Computed values

Within r2SCAN ΔSCF on r2SCAN+rVV10 geometries, a surface Mo atom (bonded to O and 10 Mo, and to C of the adsorbate; 1.1 Å below the adsorbate-free surface's top heavy atom; one of 2 alike) beside reacted GaMe3 (split into C2H6Ga (on O) and CH3 (on Mo)) on Mo(110), with half a layer of O in threefold hollows (2×1) (coverage 0.89 per nm²) (remark: its lab check passed, but had no case like this; other products may be lower) is found to have an E_B(Mo 3d5/2) (E_F = 0, calibrated to one experimental line) of 228.16 eV, a XPS chemical shift of Mo 3d5/2 from the substrate component of 0.26 eV, an initial-state part of BE(Mo 3d5/2) − BE(substrate Mo 3d5/2) of 0.35 eV and a Mo 3d5/2 XPS shift due to final-state effects, measured from the substrate's own peak of -0.09 eV.